First-principles data

rev-vdW-DF2 on r²SCAN+rVV10 geometries run on amorphous-phase GeS₂, one HF molecule, at the limiting aperture of a single model cell, centered 3.3 Å from the closest atom of the undeformed glass, with a nearest contact of 2.70 Å from diffusant H to network S (remark: not checked against measurements; a learned potential made the glass) finished: permeation barrier (highest point on the lowest-barrier path through the glass, relative to the free gas) = -0.25 eV, activation energy for diffusion, from the most stable site to the top of the easiest path through the glass = 0.33 eV
rev-vdW-DF2 on r²SCAN+rVV10 geometries run on organosilicate glass (SiCOH) with CH2 as a quarter of its bridges (modelled as Si32C16O48H32), one NH3 molecule, at one cell's bottleneck, in a ring of 10 Si, 3 C and 7 O atoms, centred 2.07 Å from the nearest atom of the undisturbed glass, closest contact H to O 1.94 Å (remark: not checked against measurements; the glass is a bond-switching model) finished: permeation barrier (highest point on the lowest-barrier path through the glass, relative to the free gas) = 0.45 eV, activation energy for diffusion, from the most stable site to the top of the easiest path through the glass = 0.91 eV
r²SCAN+rVV10 run on amorphous SiO_x (x = 1.75) in a supercell of composition Si₄₀O₇₀, one HF molecule, at one cell's bottleneck, in a ring of 10 Si and 9 O atoms, centred 1.97 Å from the nearest atom of the undisturbed glass, closest contact H to O 1.49 Å (remark: not checked against measurements; the glass is a bond-switching model) finished: permeation barrier (highest point on the lowest-barrier path through the glass, relative to the free gas) = 0.07 eV, activation energy for diffusion, from the most stable site to the top of the easiest path through the glass = 0.56 eV, zero-point energy correction to the permeation barrier = 0.08 eV
rev-vdW-DF2 on r²SCAN+rVV10 geometries run on amorphous-phase Ta₃N₅, one Ar atom, at the limiting aperture of a single model cell, centered 1.65 Å from the closest atom of the undeformed glass, with a nearest contact of 2.61 Å from diffusant Ar to network N (remark: not checked against measurements; a learned potential made the glass; bonds of the glass change; what the saddle joins is unconfirmed; the barrier is only a lower bound for its path; a lower path may be missing) finished: permeation barrier (highest point on the lowest-barrier path through the glass, relative to the free gas) = 5.30 eV, activation energy for diffusion, from the most stable site to the top of the easiest path through the glass = 3.71 eV
rev-vdW-DF2 on r²SCAN+rVV10 geometries run on amorphous-phase As₂Se₃, one N2 molecule, at the limiting aperture of a single model cell, centered 2.2 Å from the closest atom of the undeformed glass, with a nearest contact of 2.96 Å from diffusant N to network As (remark: not checked against measurements; a learned potential made the glass; a lower path may be missing) finished: permeation barrier (highest point on the lowest-barrier path through the glass, relative to the free gas) = 0.67 eV, activation energy for diffusion, from the most stable site to the top of the easiest path through the glass = 0.80 eV
r²SCAN on r²SCAN+rVV10 geometries run on non-crystalline SiO₂ of normal mass density from a bond-switching simulation, one NO molecule (remark: not checked against measurements; the glass is a bond-switching model; the search can miss sites where the gas takes an electron or reacts; in some cells one of the path's saddles is unconfirmed, so the barrier may be too low) finished: median of ETS − E_gas for permeation over 5 cells (TS: highest point of the easiest path through the glass, gas: free-gas reference state) = 0.64 eV, median migration energy Em of 5 model cells (deepest site to the peak of the lowest-barrier path across the glass) = 0.76 eV
r²SCAN+rVV10 run on amorphous-phase TiSi₂O₆, one CH4 molecule, at one cell's bottleneck, in a ring of 1 Ti, 7 Si and 8 O atoms, centred 1.74 Å from the nearest atom of the undisturbed glass, closest contact H to O 2.19 Å (remark: not checked against measurements; a learned potential made the glass) finished: permeation barrier (highest point on the lowest-barrier path through the glass, relative to the free gas) = 1.51 eV, activation energy for diffusion, from the most stable site to the top of the easiest path through the glass = 1.90 eV, zero-point energy correction to the permeation barrier = 0.15 eV
r²SCAN+rVV10 run on amorphous-phase Y₂Si₂O₇, one Ne atom, at one cell's bottleneck, in a ring of 2 Y, 2 Si and 4 O atoms, centred 1.51 Å from the nearest atom of the undisturbed glass, closest contact Ne to O 2.22 Å (remark: not checked against measurements; a learned potential made the glass; bonds of the glass change) finished: permeation barrier (highest point on the lowest-barrier path through the glass, relative to the free gas) = 1.93 eV, activation energy for diffusion, from the most stable site to the top of the easiest path through the glass = 1.96 eV, zero-point energy correction to the permeation barrier = 0.04 eV